HISS run on interstitial O near the interface of orthorhombic Hf0.5Zr0.5O2(100) on amorphous SiO2, 3.0 Å into the orthorhombic Hf0.5Zr0.5O2 from interface 2, bonded to 1 Hf + 2 Zr at charge +1, bonded to 1 Hf + 2 Zr at charge -2, Fermi level at the VBM of orthorhombic Hf0.5Zr0.5O2, against O2 molecules (remark: one site in one model; includes a wider rearrangement of the stack; the defect moves or rebonds away from this site; its depth differs with its charge; not checked against measurements) finished: ΔEf, charge state +1 = -0.63 eV
DD-PBE0 on HSE06 geometries run on m-HfO2, Lu–Ti complex (Lu_Hf–Ti_Hf), charge +1, spin 1, about C1 symmetry, nucleus: O with 1 Ti at 1.82 Å, 1 Hf at 2.20 Å and 1 Lu at 2.26 Å, 2.59 Å from the atom with the most spin finished: a_iso(¹⁷O) = -6.50 MHz, A_dip(¹⁷O) (A∥ = A_iso + 2A_dip) = -7.40 MHz, CQ(¹⁷O) = -1.90 MHz, N↑ − N↓ in the atom's Voronoi cell = 0.090 electrons
ωB97M-V//ωB97X-D3(BJ) run on gas-phase dissociative ionization e⁻ + GaCp3 → GaCp2⁺ + Cp + 2 e⁻ (remark: not checked against measurements) finished: thermochemical onset at 0 K = 8.21 eV
DD-r2SCAN run on AlN, C dopant on an Al site (C_Al), overall spin moment 0 μB when the defect charge is +1, 1 μB when it is 0 (remark: one vibration describes it poorly; such values missed their lab check) finished: Huang–Rhys S of the final charge state +1 after a vertical transition at the geometry of charge state 0 = 17, effective vibrational energy ħΩ of the charge +1 state along the +1/0 configuration coordinate = 75 meV, effective vibrational energy ħΩ of the charge 0 state along the +1/0 configuration coordinate = 41 meV, PL band width W(0 K) for hole capture by the 0 state = 0.45 eV
harmonic transition-state theory on RPBE//rev-vdW-DF2 run on the reaction CoCp(CO)2* → CoCp(CO)* + CO* on Si-terminated CoSi2(111) precovered with 8.1 Cl per nm², 1.49 nm² cell (remark: the surface itself rearranges; may be too fast, as any rise to the separated fragments isn't counted; the reactant is unbound in this method, so this means little) finished: log10(kf/s⁻¹) at 200 °C = -5.3, log10(kf/s⁻¹) at 300 °C = -2.0, log10(kf/s⁻¹) at 400 °C = 0.2
LAK on r2SCAN geometries run on amorphous In-Ga-O with In:Ga = 1:1, Ga atom (bonded to 4 O; 2.38 Å from the defect) at interstitial H (charge +1; as a hydroxyl; nearest metals Ga at 2.4 Å, Ga at 2.4 Å, In at 2.8 Å, In at 2.9 Å and Ga at 3.0 Å) (remark: such values missed their lab check; a learned potential made the glass; includes a lasting rearrangement of the glass) finished: NQCC C_Q for Ga-71 = 22.0 MHz
DD-r2SCAN run on low quartz (SiO2), C–Ga complex (C_O–Ga_Si), charge-state-specific ground-state geometry (remark: the supercell may bias an open shell's anisotropy; not checked against measurements) finished: slope of the defect formation energy versus biaxial strain in the (001) plane (tensile positive) for charge state 0 = 107 meV/%, lowest slope of formation energy vs. tensile strain among defect orientations, uniaxial stress along [100], charge 0 = -40 meV/%, maximum ∂E_form/∂ε over orientations, uniaxial tension along [100] with lateral relaxation, charge state 0 = 134 meV/%
r2SCAN+rVV10 run on F/Si(100)-(2×1) with F-Si-Si-F dimers, etch step (*Si)2(*SiF)SiF + ClF(g) → (*Si)2SiF2 + *SiClF (ClF breaking the Si-Si dimer bond), lateral cell size: 1.18 nm² finished: Δμ⊥ per cell (initial surface → TS, outward positive) = -0.04 e Å, charge q on the reacting F at the TS geometry by Hirshfeld partitioning = -0.09 e, charge q on the reacting Cl at the TS geometry by Hirshfeld partitioning = 0.14 e
optB88-vdW//rev-vdW-DF2 run on the reaction HCl* → Cl* + H* on Al/Rh-terminated RhAl(110) precovered with 6.9 Cl per nm², 1.01 nm² cell (remark: the same calculation in rev-vdW-DF2 missed its lab check on clean surfaces' barriers; an adsorbed state may be short-lived) finished: energy barrier for the surface reaction from the adsorbed initial state = 0.33 eV
r2SCAN ΔSCF run on alpha-Al2O3 [R-3c], C on O's site next to F on O's site, charge -3, atom: F with 2 Al at 1.78 to 1.89 Å and 2 O at 2.26 to 2.28 Å, part of the defect (remark: such values missed their lab check, which had only other elements) finished: F 1s XPS chemical shift vs. F on the O site (q = +1) = -4.32 eV, F 1s initial-state CLS vs. F_O (q = +1) = -4.14 eV, F 1s XPS shift due to final-state effects (referenced to fluorine substituting for oxygen in the +1 charge state) = -0.18 eV
DFT-r2SCAN run on TaN [P-6m2], WC-type, (11-20)[0001] shear, other stress components relaxed finished: volume strain εV under 1.4% applied shear strain = 0.0 %, volume strain εV under 3.5% applied shear strain = 0.1 %, volume strain εV under 7% applied shear strain = 0.5 %, volume strain εV under 10.5% applied shear strain = 1.0 %, volume strain εV under 14% applied shear strain = 1.8 %
DFT-r2SCAN run on Mo [Im-3m], C-N interstitial pair, 108-site cell, d(C–N) = 2.51 Å, 1 host neighbor in common, CN(C–Mo) = 6, CN(N–Mo) = 4 (remark: not checked against measurements; the interaction reaches far, so further shells and periodic images may matter) finished: pair binding energy (positive when binding is favorable) = -0.619 eV
DFT-PBEsol run on perovskite CaTiO3 with 1 Mg for Ti and 2 Nb for Ti in 8 formula units, lowest arrangement found, stress-free, space group P1, pseudocubic axes a ≤ b ≤ c, single domain at 0 K and fixed strain (remark: the same calculation in r2SCAN+rVV10 missed its lab check; the cell is polar, so this may be a frozen ferroelectric's response; r2SCAN+rVV10 overestimates undoped CaTiO3's permittivity) finished: minimum principal static relative permittivity = 105, middle eigenvalue of the static dielectric tensor = 153, largest principal static dielectric constant = 220
rev-vdW-DF2 run on a 6-atom Mg cluster on monolayer h-BN, unreacted with the surface (remark: the same calculation in r2SCAN+rVV10 missed its lab check; a larger cell may hold a lower, longer shape) finished: ΔE(upright or heaped − flat-lying) = -0.24 eV
r2SCAN on HSE06 geometries run on hexagonal La2O3 [P-3m1], Mn on La's site, charge -1, spin 5/2, about C3v symmetry, nucleus: Mn with 4 O at 2.08 to 2.15 Å, part of the defect and with the most spin (remark: not checked against measurements) finished: CQ(⁵⁵Mn) = 45.1 MHz
PBEsol on rescaled r2SCAN geometries run on additional Cl atom in a-Ta50N32O18, zero-point energy omitted, average of the model structures (remark: not checked against measurements; a cell of the glass isn't fully settled; the settled glass's own saddles weren't calculated, which makes the barrier unsure; a most stable site has a host atom moved to another place, and a lower one may have been missed; an unconverged hop may be higher; leaves out a cell with no converged saddle; for H in metallic glasses such barriers are mostly above the measured ones; a learned potential made the glass) finished: Ea for diffusion = 4.72 eV
r2SCAN+rVV10 run on bare TiSi2 (001) substrate (C54 phase), surface Ti atom (bonded to 8 Si, and to N of the adsorbate; 0.1 Å below the adsorbate-free surface's top heavy atom) beside intact adsorbed NH, surface coverage 0.64 nm⁻² (remark: the thin slab distorts; the surface is metastable, as it has a lower form) finished: d_min(Ti–Si) = 2.51 Å, longest Ti-Si bond distance = 2.96 Å, Ti–N bond length to the adsorbate = 2.53 Å
RPBE on rescaled r2SCAN geometries run on additional H atom in a-W36Si14N50, in one cell, at the highest saddle of the easiest endless path, with nearby atoms N 1.26, W 1.84, N 2.20 Å away, without zero-point energy (remark: not checked against measurements; for H in metallic glasses such barriers are mostly above the measured ones; a learned potential made the glass) finished: activation energy for permeation per atom relative to H2 gas = 1.29 eV, Ea for diffusion = 1.52 eV
LDA + Kubo-Greenwood on PBEsol geometries run on OsSi [Pm-3m], osmium atoms randomly occupying silicon lattice sites, Mott two-current model, 6.1 in every 100 lattice sites, equivalent to 12% of Si sites, spins initialized ferromagnetically, lattice vibrations neglected, direction-averaged (remark: spin mixing could raise it; spin-orbit coupling, which is left out, would probably raise it; relaxed without spin) finished: residual electrical resistivity = 153 micro-ohm cm, ratio of residual resistivity ρ0 to defect content = 25 μΩ cm per % of sites
RPBE//rev-vdW-DF2 run on reaction TiBr4* + H* → TiBr3* + HBr* on Al-terminated γ-TiAl(110) precovered with 8.8 H per nm², periodic surface cell of 1.37 square nanometres (remark: the layer rearranges into a higher form than its reference, and a lower one may exist; the path's real top is probably higher; only an estimate, as no saddle converged) finished: ETS − EIS, with the reactants adsorbed separately as the initial state = 2.40 eV
PBE0-D3(BJ) on r2SCAN+rVV10 geometries run on amorphous La2Si2O7, one Ne atom, at one cell's bottleneck, in a ring of 2 La, 3 Si and 5 O atoms, centred 0.88 Å from the nearest atom of the undisturbed glass, closest contact Ne to Si 2.48 Å (remark: not checked against measurements; a learned potential made the glass; bonds of the glass change) finished: overall permeation barrier along the optimal minimum-energy path (MEP) through the glass, referenced to the isolated gas species = 1.40 eV, diffusion barrier (highest point on the lowest-barrier path through the glass, relative to the lowest-energy site) = 1.39 eV
DFT (LDA) run on 5-layer MoSe2 film with stacking AbA BcB CaC BcB CaC, lettered from the bottom, stacking order: bottom → top, anions: uppercase (remark: not checked against measurements) finished: change in average atomic-site electrostatic potential from layer 1 to layer 2 (numbered from the bottom up) = -53.8 mV, change in average atomic-site electrostatic potential from layer 2 to layer 3 (numbered from the bottom up) = -64.9 mV, change in average atomic-site electrostatic potential from layer 3 to layer 4 (numbered from the bottom up) = 61.7 mV, change in average atomic-site electrostatic potential from layer 4 to layer 5 (numbered from the bottom up) = -78.3 mV
rev-vdW-DF2 run on SiH3N(CH3)2 on PF3-covered, Si-terminated Mo3Si(110) (PF3 coverage 3.7 nm⁻²), periodic surface cell of 1.35 square nanometres (remark: the layer rearranges into a higher form than its reference, and a lower one may exist) finished: maximum Si–H bond distance in the adsorbate = 1.72 Å
r2SCAN on HSE06 geometries run on GaN, Al–Mn complex (Al_Ga–Mn_Ga), q = +1, S = 3/2, approximately C1 symmetry finished: net unpaired spin on all aluminum atoms combined = 0.01 electrons, net unpaired spin on all gallium atoms combined = 0.11 electrons, net unpaired spin on all manganese atoms combined = 2.90 electrons, net unpaired spin on all nitrogen atoms combined = -0.03 electrons